Relaxed structures from a DFT study of these cases:
- the reaction Sc(CH3COO)* + CH3COOH(g) → Sc(CH3COO)2* + H* (on O) at a top Sc atom (originally bonded to 5 O) on bare bixbyite Sc2O3(111)
- a top Sc atom (originally bonded to 5 O) carrying 1 CH3COO (the surface has 1 H on its O atoms) on bare bixbyite Sc2O3(111)
- a top Sc atom (originally bonded to 5 O) carrying 2 CH3COO (the surface has 2 H on its O atoms) on bare bixbyite Sc2O3(111)

They can include metastable forms and reference structures, such as a clean host or a free molecule. Learned potentials proposed many of the starting structures, and made any amorphous part.

A slab (C4H8O76Sc48), relaxed in r2SCAN+rVV10 with the first 34 atoms held:
136
Lattice="13.8763 0 0 6.9381 12.0172 0 0 0 27.5" pbc="T T F"
O 6.898 2.085 6
O 8.621 4.931 6
O 5.295 5.001 6
O 10.243 1.831 6.31
O 3.403 2.231 6.31
O 7.169 7.955 6.31
O 14.059 1.939 6.417
O 8.526 10.889 6.417
O 19.044 11.206 6.417
O 15.714 4.765 6.463
O 10.146 8.044 6.463
O 15.769 11.226 6.463
Sc 6.938 4.006 6.726
Sc 1.949 0.896 6.787
Sc 12.126 1.24 6.786
Sc 6.74 9.881 6.786
Sc 5.207 1.409 6.898
Sc 10.053 3.804 6.898
Sc 5.555 6.804 6.898
Sc 8.414 1.132 7.011
Sc 13.979 3.92 7.026
Sc 3.711 4.165 7.011
Sc 8.689 6.721 7.011
Sc 10.282 9.968 7.026
Sc 17.368 10.146 7.026
O 13.538 6.071 7.293
Sc 15.597 6.64 7.262
Sc 11.828 7.207 7.261
O 15.726 8.689 7.293
O 12.365 9.275 7.293
Sc 14.204 10.188 7.261
O 12.027 3.328 7.557
O 18.856 8.752 7.557
O 10.745 11.954 7.557
O 10.516 5.674 7.744
O 3.706 6.255 7.748
O 6.593 0.078 7.762
O 5.372 3.082 8.005
O 8.521 3.117 8
O 6.917 5.816 7.995
O 12.242 0.906 8.772
O 1.604 1.014 8.781
O 7.053 10.123 8.768
O 14.211 3.932 9.037
O 10.183 9.765 9.035
O 17.222 10.321 9.03
O 8.812 0.717 9.172
O 3.154 4.023 9.206
O 8.858 7.257 9.187
O 15.408 6.78 9.289
O 12.034 7.303 9.287
O 14.162 9.955 9.285
Sc 12.363 2.88 9.575
Sc 13.549 5.863 9.579
Sc 15.884 8.837 9.633
Sc 19.083 9.288 9.612
Sc 12.176 9.36 9.597
Sc 10.175 11.866 9.553
Sc 10.404 5.999 9.79
Sc 17.34 6.014 9.772
Sc 13.921 12.001 9.807
Sc 20.778 11.982 9.801
Sc 8.647 2.634 9.95
Sc 7.26 6.129 9.946
Sc 10.674 0.108 9.993
Sc 1.759 2.727 9.967
Sc 4.93 3.215 9.959
Sc 8.43 9.109 9.969
O 6.63 2.028 10.315
O 8.796 4.706 10.3
O 5.381 5.244 10.3
O 11.977 4.745 10.386
O 17.632 7.994 10.392
O 11.985 11.3 10.389
O 3.578 1.679 10.533
O 6.648 8.042 10.531
O 10.624 2.247 10.553
O 19.265 11.012 10.664
O 13.817 1.883 10.773
O 8.603 11.153 10.787
O 13.896 6.19 11.555
O 12.302 8.929 11.594
O 15.43 9.041 11.634
O 9.943 0.04 11.829
O 17.13 5.774 11.874
O 10.302 6.326 11.866
O 8.872 8.72 11.938
O 14.153 11.891 11.925
O 1.959 3.287 11.995
O 7.237 5.866 12.244
Sc 6.591 1.822 12.323
O 8.403 2.739 12.289
O 5.083 3.366 12.304
Sc 8.992 4.776 12.319
Sc 5.212 5.399 12.309
Sc 3.432 1.895 12.533
Sc 17.026 7.847 12.48
Sc 12.319 10.94 12.478
Sc 10.349 1.93 12.588
Sc 12.098 5.254 12.552
Sc 7.082 7.946 12.596
Sc 14.139 2.19 12.737
Sc 15.252 5.206 12.669
Sc 13.879 7.95 12.733
Sc 10.764 8.204 12.706
H 12.305 0.353 12.761
Sc 8.681 10.761 12.78
Sc 15.799 10.786 12.829
O 1.771 0.822 13.144
O 4.996 0.799 13.117
O 12.293 1.26 13.11
O 10.663 3.903 13.093
O 5.13 7.509 13.159
O 13.659 4.077 13.284
O 6.837 9.916 13.318
O 10.568 10.192 13.29
O 17.237 9.556 13.528
O 15.467 6.999 13.554
O 12.226 7.079 13.56
O 13.853 9.928 13.763
Sc 19.045 9.507 14.287
O 9.717 0.301 14.418
O 7.886 7.513 14.595
H 13.673 9.856 14.705
C 10.722 0.234 15.207
O 18.431 11.262 15.324
H 10.958 2.353 15.478
C 7.331 7.827 15.686
O 6.227 8.447 15.778
C 10.99 1.437 16.073
H 11.953 1.351 16.566
H 10.202 1.512 16.826
H 8.87 6.812 16.797
C 8.017 7.462 16.973
H 8.356 8.38 17.457
H 7.305 6.991 17.65

A slab (C4H8O76Sc48), relaxed in r2SCAN+rVV10 with the first 34 atoms held:
136
Lattice="13.8763 0 0 6.9381 12.0172 0 0 0 27.5" pbc="T T F"
O 6.898 2.085 6
O 8.621 4.931 6
O 5.295 5.001 6
O 10.243 1.831 6.31
O 3.403 2.231 6.31
O 7.169 7.955 6.31
O 14.059 1.939 6.417
O 8.526 10.889 6.417
O 19.044 11.206 6.417
O 15.714 4.765 6.463
O 10.146 8.044 6.463
O 15.769 11.226 6.463
Sc 6.938 4.006 6.726
Sc 1.949 0.896 6.787
Sc 12.126 1.24 6.786
Sc 6.74 9.881 6.786
Sc 5.207 1.409 6.898
Sc 10.053 3.804 6.898
Sc 5.555 6.804 6.898
Sc 8.414 1.132 7.011
Sc 13.979 3.92 7.026
Sc 3.711 4.165 7.011
Sc 8.689 6.721 7.011
Sc 10.282 9.968 7.026
Sc 17.368 10.146 7.026
O 13.538 6.071 7.293
Sc 15.597 6.64 7.262
Sc 11.828 7.207 7.261
O 15.726 8.689 7.293
O 12.365 9.275 7.293
Sc 14.204 10.188 7.261
O 12.027 3.328 7.557
O 18.856 8.752 7.557
O 10.745 11.954 7.557
O 10.513 5.675 7.745
O 3.703 6.254 7.747
O 6.587 0.073 7.752
O 5.371 3.08 8.003
O 8.52 3.121 7.995
O 6.922 5.828 8.003
O 12.253 0.906 8.763
O 1.598 1.021 8.783
O 7.045 10.127 8.778
O 14.21 3.925 9.041
O 10.181 9.758 9.035
O 17.223 10.322 9.027
O 8.802 0.725 9.151
O 3.152 4.02 9.209
O 8.86 7.267 9.207
O 15.406 6.786 9.29
O 12.039 7.297 9.287
O 14.167 9.956 9.285
Sc 10.184 11.863 9.545
Sc 12.364 2.883 9.571
Sc 13.555 5.861 9.584
Sc 15.888 8.83 9.641
Sc 19.079 9.299 9.617
Sc 12.178 9.354 9.589
Sc 10.404 5.998 9.788
Sc 17.342 6.018 9.786
Sc 6.916 11.98 9.78
Sc 13.909 12.005 9.787
Sc 10.658 0.123 9.948
Sc 8.639 2.642 9.945
Sc 1.764 2.729 9.975
Sc 4.931 3.216 9.958
Sc 7.257 6.159 9.973
Sc 8.423 9.101 10.012
O 6.628 2.022 10.306
O 8.793 4.712 10.291
O 5.392 5.242 10.292
O 11.982 4.74 10.384
O 17.634 8.007 10.405
O 11.982 11.291 10.382
O 3.578 1.675 10.53
O 10.63 2.239 10.547
O 6.629 8.074 10.547
O 19.252 11.059 10.686
O 13.794 1.866 10.798
O 8.625 11.155 10.77
O 13.907 6.165 11.57
O 12.324 8.912 11.583
O 15.438 9.04 11.649
O 9.917 0.034 11.775
O 17.094 5.747 11.84
O 10.326 6.299 11.869
O 14.147 11.881 11.892
O 1.946 3.255 12.008
O 8.85 8.688 11.993
H 12.382 0.361 12.192
O 8.411 2.734 12.24
Sc 6.592 1.812 12.318
O 5.087 3.323 12.294
Sc 8.994 4.777 12.303
Sc 5.228 5.389 12.304
O 7.28 5.897 12.273
Sc 3.456 1.89 12.532
Sc 17.103 7.859 12.537
Sc 12.327 10.92 12.467
Sc 10.305 1.899 12.579
Sc 12.109 5.226 12.552
Sc 14.154 2.147 12.747
Sc 15.273 5.196 12.68
Sc 13.896 7.93 12.739
Sc 6.935 8.042 12.68
Sc 10.777 8.189 12.687
Sc 8.728 10.771 12.749
Sc 15.75 10.78 12.745
O 5.093 7.278 13.047
O 5.008 0.775 13.114
O 12.33 0.84 13.05
O 10.677 3.85 13.083
O 6.835 10.111 13.089
O 1.796 0.82 13.171
O 13.659 4.026 13.287
O 10.609 10.165 13.287
O 17.4 9.746 13.409
O 15.502 7.008 13.562
O 12.238 7.06 13.557
O 13.875 9.923 13.757
Sc 19.017 10.682 13.942
O 9.401 0.62 14.305
H 13.693 9.882 14.7
O 7.364 7.972 14.8
C 10.115 0.579 15.376
O 5.833 9.458 15.516
O 18.074 11.89 15.497
C 6.756 8.61 15.705
H 9.978 2.503 16.233
C 9.706 1.48 16.507
H 8.626 1.456 16.641
C 7.131 8.336 17.138
H 8.048 7.757 17.203
H 10.221 1.213 17.425
H 6.318 7.777 17.606
H 7.226 9.275 17.681

A slab (C4H8O76Sc48), relaxed in r2SCAN+rVV10 with the first 34 atoms held:
136
Lattice="13.8763 0 0 6.9381 12.0172 0 0 0 27.5" pbc="T T F"
O 6.898 2.085 6
O 8.621 4.931 6
O 5.295 5.001 6
O 10.243 1.831 6.31
O 3.403 2.231 6.31
O 7.169 7.955 6.31
O 14.059 1.939 6.417
O 8.526 10.889 6.417
O 19.044 11.206 6.417
O 15.714 4.765 6.463
O 10.146 8.044 6.463
O 15.769 11.226 6.463
Sc 6.938 4.006 6.726
Sc 1.949 0.896 6.787
Sc 12.126 1.24 6.786
Sc 6.74 9.881 6.786
Sc 5.207 1.409 6.898
Sc 10.053 3.804 6.898
Sc 5.555 6.804 6.898
Sc 8.414 1.132 7.011
Sc 13.979 3.92 7.026
Sc 3.711 4.165 7.011
Sc 8.689 6.721 7.011
Sc 10.282 9.968 7.026
Sc 17.368 10.146 7.026
O 13.538 6.071 7.293
Sc 15.597 6.64 7.262
Sc 11.828 7.207 7.261
O 15.726 8.689 7.293
O 12.365 9.275 7.293
Sc 14.204 10.188 7.261
O 12.027 3.328 7.557
O 18.856 8.752 7.557
O 10.745 11.954 7.557
O 10.513 5.675 7.745
O 3.703 6.254 7.746
O 6.586 0.073 7.751
O 5.371 3.08 8.003
O 8.52 3.121 7.995
O 6.922 5.828 8.003
O 12.253 0.906 8.763
O 1.598 1.021 8.783
O 7.045 10.127 8.778
O 14.21 3.924 9.041
O 10.181 9.757 9.035
O 17.223 10.321 9.027
O 8.802 0.725 9.151
O 3.152 4.019 9.209
O 8.86 7.268 9.207
O 15.406 6.785 9.29
O 12.038 7.297 9.287
O 14.167 9.956 9.285
Sc 10.183 11.864 9.545
Sc 12.364 2.883 9.571
Sc 13.555 5.86 9.584
Sc 15.888 8.831 9.642
Sc 19.079 9.299 9.617
Sc 12.178 9.354 9.589
Sc 10.404 5.998 9.787
Sc 17.342 6.018 9.785
Sc 6.915 11.979 9.781
Sc 13.908 12.005 9.788
Sc 10.657 0.123 9.947
Sc 8.639 2.642 9.945
Sc 1.764 2.729 9.974
Sc 4.932 3.216 9.958
Sc 7.257 6.159 9.973
Sc 8.424 9.101 10.013
O 6.628 2.022 10.306
O 8.793 4.712 10.291
O 5.392 5.242 10.292
O 11.982 4.74 10.384
O 17.634 8.006 10.404
O 11.983 11.292 10.382
O 3.578 1.674 10.53
O 10.629 2.24 10.547
O 6.629 8.074 10.548
O 19.252 11.058 10.686
O 13.793 1.866 10.798
O 8.625 11.155 10.771
O 13.907 6.165 11.57
O 12.324 8.912 11.583
O 15.438 9.04 11.649
O 9.918 0.034 11.774
O 17.094 5.747 11.84
O 10.325 6.299 11.869
O 14.147 11.881 11.892
O 1.946 3.255 12.008
O 8.851 8.688 11.993
H 12.383 0.363 12.191
O 8.411 2.733 12.24
Sc 6.593 1.811 12.318
O 5.087 3.323 12.294
Sc 8.995 4.778 12.303
Sc 5.228 5.389 12.304
O 7.28 5.897 12.273
Sc 3.456 1.89 12.532
Sc 17.103 7.859 12.536
Sc 12.327 10.92 12.468
Sc 10.304 1.9 12.579
Sc 12.109 5.226 12.553
Sc 14.155 2.147 12.747
Sc 15.273 5.197 12.68
Sc 13.896 7.93 12.739
Sc 6.935 8.042 12.682
Sc 10.777 8.189 12.687
Sc 8.728 10.771 12.75
Sc 15.75 10.782 12.745
O 12.331 0.84 13.05
O 5.092 7.278 13.046
O 5.009 0.775 13.115
O 10.677 3.849 13.083
O 6.835 10.111 13.089
O 1.797 0.82 13.171
O 13.659 4.026 13.287
O 10.609 10.165 13.287
O 17.4 9.747 13.408
O 15.502 7.008 13.562
O 12.238 7.06 13.556
O 13.873 9.923 13.757
Sc 19.016 10.684 13.937
O 9.391 0.611 14.302
H 13.691 9.881 14.7
O 7.357 7.971 14.8
C 10.101 0.566 15.377
O 5.821 9.453 15.515
O 18.069 11.89 15.494
C 6.729 8.592 15.705
H 9.819 2.483 16.225
C 9.666 1.441 16.518
H 8.6 1.311 16.702
C 7.074 8.257 17.133
H 8.15 8.127 17.239
H 10.242 1.232 17.415
H 6.605 7.302 17.38
H 6.702 9.016 17.815

A slab (C4H8O76Sc48), relaxed in r2SCAN+rVV10 with the first 34 atoms held:
136
Lattice="13.8763 0 0 6.9381 12.0172 0 0 0 27.5" pbc="T T F"
O 6.898 2.085 6
O 8.621 4.931 6
O 5.295 5.001 6
O 10.243 1.831 6.31
O 3.403 2.231 6.31
O 7.169 7.955 6.31
O 14.059 1.939 6.417
O 8.526 10.889 6.417
O 19.044 11.206 6.417
O 15.714 4.765 6.463
O 10.146 8.044 6.463
O 15.769 11.226 6.463
Sc 6.938 4.006 6.726
Sc 1.949 0.896 6.787
Sc 12.126 1.24 6.786
Sc 6.74 9.881 6.786
Sc 5.207 1.409 6.898
Sc 10.053 3.804 6.898
Sc 5.555 6.804 6.898
Sc 8.414 1.132 7.011
Sc 13.979 3.92 7.026
Sc 3.711 4.165 7.011
Sc 8.689 6.721 7.011
Sc 10.282 9.968 7.026
Sc 17.368 10.146 7.026
O 13.538 6.071 7.293
Sc 15.597 6.64 7.262
Sc 11.828 7.207 7.261
O 15.726 8.689 7.293
O 12.365 9.275 7.293
Sc 14.204 10.188 7.261
O 12.027 3.328 7.557
O 18.856 8.752 7.557
O 10.745 11.954 7.557
O 6.597 0.082 7.741
O 10.511 5.676 7.736
O 3.705 6.255 7.734
O 5.377 3.078 7.999
O 8.528 3.11 8.002
O 6.923 5.83 8
O 12.229 0.88 8.793
O 1.579 1.018 8.783
O 7.015 10.153 8.795
O 14.212 3.912 9.04
O 10.175 9.757 9.032
O 17.229 10.343 9.041
O 8.815 0.721 9.206
O 3.159 4.013 9.193
O 8.855 7.284 9.2
O 15.409 6.772 9.28
O 12.043 7.296 9.276
O 14.165 9.965 9.271
Sc 10.197 11.866 9.538
Sc 12.359 2.885 9.574
Sc 13.553 5.857 9.576
Sc 15.875 8.821 9.627
Sc 19.06 9.283 9.592
Sc 12.177 9.353 9.579
Sc 3.472 6.009 9.773
Sc 10.404 6.01 9.779
Sc 6.928 11.988 9.788
Sc 13.899 12.014 9.779
Sc 10.626 0.153 10.037
Sc 1.777 2.732 9.968
Sc 8.655 2.662 9.967
Sc 4.949 3.219 9.956
Sc 7.254 6.177 9.972
Sc 8.414 9.105 10.037
O 6.646 2.038 10.307
O 8.789 4.731 10.289
O 5.404 5.241 10.283
O 11.978 4.738 10.366
O 17.634 7.998 10.366
O 11.988 11.296 10.368
O 3.593 1.678 10.514
O 6.613 8.081 10.533
O 10.634 2.235 10.578
O 8.653 11.176 10.743
O 13.801 1.863 10.823
O 19.202 11.052 10.766
O 13.908 6.163 11.552
O 12.315 8.908 11.557
O 15.38 8.98 11.597
O 17.104 5.732 11.811
O 10.337 6.338 11.829
O 14.196 11.884 11.841
O 10.096 0.033 12.035
H 12.518 1.098 11.989
O 1.987 3.272 11.993
O 8.854 8.674 12.012
Sc 6.629 1.81 12.319
O 8.423 2.776 12.264
O 5.112 3.317 12.285
Sc 8.992 4.842 12.3
Sc 5.244 5.391 12.298
O 7.284 5.941 12.287
Sc 12.335 10.912 12.449
Sc 3.507 1.893 12.521
Sc 12.125 5.265 12.547
Sc 17.093 7.835 12.497
Sc 10.33 2.045 12.713
Sc 15.291 5.221 12.667
Sc 13.886 7.922 12.727
Sc 6.886 8.111 12.703
Sc 10.781 8.205 12.677
O 6.839 10.171 12.71
Sc 8.739 10.8 12.715
Sc 14.259 2.228 12.794
Sc 15.687 10.714 12.764
Sc 18.9 10.962 12.925
O 12.388 1.132 12.96
O 5.081 7.255 13.02
O 5.05 0.772 13.096
O 10.671 3.976 13.094
O 1.849 0.843 13.18
O 17.407 9.704 13.186
O 13.7 4.077 13.305
O 10.618 10.188 13.251
O 12.226 7.061 13.548
O 15.503 7.01 13.552
O 13.804 9.861 13.688
H 13.814 10.024 14.636
O 9.989 1.406 14.697
O 15.577 11.655 14.689
O 6.908 8.594 14.814
O 19.453 10.414 14.991
C 9.436 0.428 15.272
C 6.347 9.531 15.463
C 9.775 0.168 16.708
H 17.513 11.438 16.707
C 6.661 9.616 16.938
H 7.453 10.355 17.079
H 10.145 1.069 17.191
H 15.861 11.769 17.241
H 7.01 8.659 17.319
H 5.791 9.959 17.494

A slab (C4H8O76Sc48), relaxed in r2SCAN+rVV10 with the first 34 atoms held:
136
Lattice="13.8763 0 0 6.9381 12.0172 0 0 0 27.5" pbc="T T F"
O 6.898 2.085 6
O 8.621 4.931 6
O 5.295 5.001 6
O 10.243 1.831 6.31
O 3.403 2.231 6.31
O 7.169 7.955 6.31
O 14.059 1.939 6.417
O 8.526 10.889 6.417
O 19.044 11.206 6.417
O 15.714 4.765 6.463
O 10.146 8.044 6.463
O 15.769 11.226 6.463
Sc 6.938 4.006 6.726
Sc 1.949 0.896 6.787
Sc 12.126 1.24 6.786
Sc 6.74 9.881 6.786
Sc 5.207 1.409 6.898
Sc 10.053 3.804 6.898
Sc 5.555 6.804 6.898
Sc 8.414 1.132 7.011
Sc 13.979 3.92 7.026
Sc 3.711 4.165 7.011
Sc 8.689 6.721 7.011
Sc 10.282 9.968 7.026
Sc 17.368 10.146 7.026
O 13.538 6.071 7.293
Sc 15.597 6.64 7.262
Sc 11.828 7.207 7.261
O 15.726 8.689 7.293
O 12.365 9.275 7.293
Sc 14.204 10.188 7.261
O 12.027 3.328 7.557
O 18.856 8.752 7.557
O 10.745 11.954 7.557
O 6.6 0.073 7.731
O 3.706 6.273 7.718
O 10.498 5.684 7.752
O 5.381 3.082 7.983
O 8.527 3.111 7.994
O 6.912 5.822 8.006
O 12.218 0.85 8.789
O 1.58 0.972 8.774
O 7.021 10.13 8.808
O 14.201 3.946 9.034
O 10.161 9.763 9.049
O 17.27 10.351 9.047
O 8.833 0.705 9.191
O 3.162 4.021 9.159
O 8.827 7.284 9.227
O 15.414 6.788 9.27
O 12.051 7.299 9.29
O 14.176 9.956 9.273
Sc 12.358 2.898 9.579
Sc 15.889 8.81 9.564
Sc 19.076 9.29 9.587
Sc 12.168 9.364 9.583
Sc 10.204 11.892 9.57
Sc 13.585 5.87 9.661
Sc 3.471 5.993 9.746
Sc 6.953 0.002 9.764
Sc 13.862 0.003 9.797
Sc 10.401 6.026 9.793
Sc 1.764 2.725 9.933
Sc 10.633 0.177 10.014
Sc 8.653 2.658 9.964
Sc 4.937 3.195 9.957
Sc 7.215 6.111 9.959
Sc 8.407 9.112 10.042
O 6.655 2.016 10.243
O 8.774 4.738 10.283
O 5.342 5.255 10.342
O 17.664 8.014 10.339
O 11.987 4.761 10.419
O 12.001 11.293 10.373
O 3.56 1.7 10.549
O 10.625 2.253 10.533
O 6.609 8.049 10.574
O 13.792 1.863 10.725
O 8.618 11.174 10.796
O 19.293 10.991 10.88
O 15.404 8.897 11.543
O 12.243 8.903 11.569
O 13.978 6.169 11.655
O 16.996 5.841 11.763
O 10.272 6.391 11.839
O 14.206 11.919 11.825
O 15.738 3.283 11.86
O 10.051 0.022 11.979
O 5.181 3.283 12.111
O 8.712 8.788 12.101
O 8.425 2.784 12.208
Sc 6.624 1.825 12.273
Sc 8.985 4.794 12.302
O 7.222 5.854 12.339
Sc 4.991 5.282 12.411
Sc 17.15 7.899 12.391
Sc 12.401 10.939 12.532
Sc 3.466 2.104 12.649
Sc 12.157 5.284 12.57
Sc 6.9 7.8 12.606
Sc 10.43 2.051 12.688
Sc 14.057 2.147 12.725
Sc 13.787 8.029 12.72
Sc 10.719 8.214 12.697
Sc 15.577 10.596 12.66
Sc 15.383 5.03 12.796
Sc 8.837 10.902 12.757
Sc 18.671 11.262 12.881
O 12.286 1.225 13.02
O 5.009 0.834 13.087
O 10.668 4.011 13.097
O 5.05 7.226 13.067
O 1.794 0.888 13.18
O 17.371 9.723 13.182
O 13.67 4.053 13.326
O 10.596 10.229 13.274
O 13.895 9.903 13.548
O 12.181 7.109 13.568
O 6.777 10.284 13.606
O 15.54 7.076 13.736
O 3.318 4.138 13.874
O 9.682 1.29 14.556
H 15.645 7.287 14.668
O 7.263 8.435 14.718
C 6.998 9.646 14.737
H 3.438 4.162 14.827
O 18.07 11.667 14.995
C 10.3 0.516 15.356
H 7.576 11.322 15.9
C 6.946 10.435 15.998
H 19.799 10.799 16.123
C 9.988 0.666 16.821
H 7.256 9.83 16.845
H 8.908 0.641 16.969
H 10.332 1.648 17.151
H 17.406 11.908 17.412

A slab (C4H8O76Sc48), relaxed in r2SCAN+rVV10 with the first 34 atoms held:
136
Lattice="13.8763 0 0 6.9381 12.0172 0 0 0 27.5" pbc="T T F"
O 6.898 2.085 6
O 8.621 4.931 6
O 5.295 5.001 6
O 10.243 1.831 6.31
O 3.403 2.231 6.31
O 7.169 7.955 6.31
O 14.059 1.939 6.417
O 8.526 10.889 6.417
O 19.044 11.206 6.417
O 15.714 4.765 6.463
O 10.146 8.044 6.463
O 15.769 11.226 6.463
Sc 6.938 4.006 6.726
Sc 1.949 0.896 6.787
Sc 12.126 1.24 6.786
Sc 6.74 9.881 6.786
Sc 5.207 1.409 6.898
Sc 10.053 3.804 6.898
Sc 5.555 6.804 6.898
Sc 8.414 1.132 7.011
Sc 13.979 3.92 7.026
Sc 3.711 4.165 7.011
Sc 8.689 6.721 7.011
Sc 10.282 9.968 7.026
Sc 17.368 10.146 7.026
O 13.538 6.071 7.293
Sc 15.597 6.64 7.262
Sc 11.828 7.207 7.261
O 15.726 8.689 7.293
O 12.365 9.275 7.293
Sc 14.204 10.188 7.261
O 12.027 3.328 7.557
O 18.856 8.752 7.557
O 10.745 11.954 7.557
O 6.603 0.078 7.732
O 10.498 5.683 7.741
O 3.706 6.272 7.713
O 5.38 3.082 7.984
O 8.529 3.113 7.996
O 6.914 5.822 8.003
O 12.218 0.851 8.787
O 1.586 0.987 8.779
O 7.02 10.128 8.808
O 14.193 3.938 9.036
O 10.164 9.769 9.052
O 17.272 10.352 9.051
O 8.839 0.707 9.193
O 3.162 4.024 9.167
O 8.828 7.286 9.216
O 15.412 6.782 9.278
O 12.048 7.294 9.289
O 14.176 9.96 9.271
Sc 12.353 2.889 9.567
Sc 15.892 8.809 9.584
Sc 19.063 9.281 9.599
Sc 12.176 9.363 9.601
Sc 10.208 11.9 9.572
Sc 13.585 5.859 9.655
Sc 3.488 6.009 9.741
Sc 6.956 0 9.764
Sc 10.391 6.028 9.763
Sc 20.804 12.009 9.78
Sc 10.637 0.174 10.018
Sc 1.762 2.746 9.963
Sc 8.654 2.655 9.962
Sc 4.94 3.202 9.957
Sc 7.216 6.114 9.957
Sc 8.411 9.115 10.037
O 6.66 2.019 10.245
O 8.775 4.74 10.285
O 5.362 5.253 10.333
O 17.658 8.008 10.345
O 11.956 4.755 10.385
O 12.003 11.305 10.371
O 10.629 2.253 10.537
O 3.543 1.721 10.574
O 6.616 8.049 10.575
O 13.79 1.845 10.729
O 8.618 11.175 10.795
O 19.298 10.999 10.883
O 15.4 8.925 11.546
O 12.263 8.909 11.575
O 17.036 5.797 11.745
O 13.925 6.064 11.665
O 10.295 6.391 11.828
O 14.214 11.925 11.827
O 15.653 3.3 11.915
O 10.065 0.043 11.992
O 5.191 3.283 12.107
O 8.73 8.787 12.094
O 8.437 2.792 12.218
Sc 6.628 1.823 12.276
Sc 8.983 4.787 12.299
O 7.242 5.859 12.338
Sc 5.021 5.286 12.413
Sc 12.07 5.381 12.476
Sc 17.093 7.875 12.485
Sc 12.422 10.929 12.535
Sc 6.896 7.805 12.608
Sc 3.481 2.128 12.657
Sc 10.443 2.053 12.687
Sc 14.113 2.067 12.699
Sc 10.752 8.24 12.696
Sc 15.585 10.601 12.673
Sc 15.476 5.187 12.848
Sc 13.892 7.99 12.827
Sc 8.849 10.873 12.751
Sc 18.675 11.259 12.888
O 12.309 1.251 13.049
O 5.006 0.841 13.082
O 10.704 4.026 13.1
O 5.063 7.217 13.068
O 1.798 0.867 13.179
O 17.39 9.743 13.176
O 10.609 10.232 13.286
O 13.653 4.039 13.57
O 12.176 7.1 13.573
O 15.55 7.06 13.592
O 13.903 9.919 13.561
O 6.788 10.282 13.612
O 3.363 4.146 13.874
H 13.215 3.97 14.425
O 9.698 1.331 14.567
O 7.286 8.432 14.715
C 7.003 9.638 14.742
H 3.501 4.217 14.823
O 18.067 11.687 14.995
C 10.297 0.534 15.361
H 7.545 11.307 15.931
C 6.921 10.413 16.009
H 19.767 10.764 16.121
C 9.957 0.651 16.823
H 7.222 9.802 16.854
H 8.877 0.569 16.95
H 10.244 1.644 17.174
H 17.398 11.905 17.41

A slab (C4H8O76Sc48), relaxed in r2SCAN+rVV10 with the first 34 atoms held:
136
Lattice="13.8763 0 0 6.9381 12.0172 0 0 0 27.5" pbc="T T F"
O 6.898 2.085 6
O 8.621 4.931 6
O 5.295 5.001 6
O 10.243 1.831 6.31
O 3.403 2.231 6.31
O 7.169 7.955 6.31
O 14.059 1.939 6.417
O 8.526 10.889 6.417
O 19.044 11.206 6.417
O 15.714 4.765 6.463
O 10.146 8.044 6.463
O 15.769 11.226 6.463
Sc 6.938 4.006 6.726
Sc 1.949 0.896 6.787
Sc 12.126 1.24 6.786
Sc 6.74 9.881 6.786
Sc 5.207 1.409 6.898
Sc 10.053 3.804 6.898
Sc 5.555 6.804 6.898
Sc 8.414 1.132 7.011
Sc 13.979 3.92 7.026
Sc 3.711 4.165 7.011
Sc 8.689 6.721 7.011
Sc 10.282 9.968 7.026
Sc 17.368 10.146 7.026
O 13.538 6.071 7.293
Sc 15.597 6.64 7.262
Sc 11.828 7.207 7.261
O 15.726 8.689 7.293
O 12.365 9.275 7.293
Sc 14.204 10.188 7.261
O 12.027 3.328 7.557
O 18.856 8.752 7.557
O 10.745 11.954 7.557
O 6.601 0.072 7.727
O 3.708 6.276 7.721
O 10.495 5.685 7.75
O 5.381 3.085 7.982
O 8.527 3.114 7.994
O 6.915 5.821 8.003
O 12.224 0.849 8.789
O 1.579 0.96 8.781
O 7.028 10.125 8.814
O 14.204 3.945 9.031
O 17.262 10.351 9.04
O 10.158 9.763 9.055
O 8.832 0.709 9.184
O 3.164 4.027 9.161
O 8.827 7.29 9.241
O 15.417 6.788 9.271
O 12.052 7.296 9.285
O 14.18 9.958 9.272
Sc 12.363 2.892 9.576
Sc 15.887 8.808 9.565
Sc 19.06 9.305 9.568
Sc 12.173 9.364 9.578
Sc 10.19 11.885 9.59
Sc 13.587 5.867 9.659
Sc 3.475 5.997 9.749
Sc 6.951 0.007 9.758
Sc 10.405 6.026 9.791
Sc 6.935 12.01 9.826
Sc 1.767 2.723 9.931
Sc 10.633 0.181 10.006
Sc 8.653 2.658 9.963
Sc 4.938 3.199 9.956
Sc 7.226 6.102 9.951
Sc 8.422 9.138 10.06
O 6.656 2.022 10.239
O 8.772 4.739 10.283
O 5.346 5.264 10.345
O 11.99 4.758 10.415
O 17.67 8.022 10.35
O 12.004 11.29 10.364
O 3.564 1.703 10.544
O 10.626 2.254 10.53
O 6.596 8.055 10.551
O 13.798 1.865 10.724
O 8.606 11.153 10.84
O 19.268 10.984 10.865
O 15.402 8.887 11.541
O 12.259 8.886 11.551
O 13.982 6.162 11.653
O 17.006 5.848 11.771
O 10.281 6.386 11.832
O 14.207 11.926 11.815
O 15.741 3.29 11.852
O 10.035 0.022 11.968
O 5.188 3.294 12.111
O 8.426 2.792 12.21
O 8.689 8.76 12.167
Sc 6.625 1.83 12.271
Sc 8.98 4.807 12.302
O 7.225 5.901 12.332
Sc 4.995 5.285 12.419
Sc 17.139 7.9 12.406
Sc 6.836 7.869 12.501
Sc 12.41 10.942 12.514
Sc 3.465 2.104 12.648
Sc 12.16 5.278 12.565
Sc 10.436 2.054 12.681
Sc 14.063 2.14 12.725
Sc 13.788 8.024 12.715
Sc 10.733 8.206 12.69
Sc 15.562 10.594 12.653
Sc 15.383 5.025 12.796
Sc 8.867 10.891 12.893
Sc 18.638 11.246 12.866
O 12.291 1.206 13
O 5.013 0.838 13.076
O 10.664 4.014 13.094
O 5.045 7.229 13.127
O 1.808 0.905 13.167
O 17.329 9.721 13.206
O 10.648 10.213 13.24
O 13.671 4.048 13.325
O 13.891 9.898 13.539
O 6.553 10.019 13.481
O 12.184 7.102 13.565
O 15.536 7.072 13.74
O 3.324 4.139 13.873
O 9.728 1.303 14.562
H 15.629 7.287 14.673
C 7.008 9.924 14.717
H 3.43 4.148 14.828
O 8.153 10.321 14.957
O 18.122 11.684 14.993
H 5.642 8.41 15.319
C 10.379 0.555 15.362
C 6.125 9.297 15.738
H 19.194 10.006 15.948
H 6.683 9.074 16.643
C 10.144 0.77 16.832
H 9.076 0.713 17.043
H 10.469 1.779 17.093
H 10.685 0.043 17.432
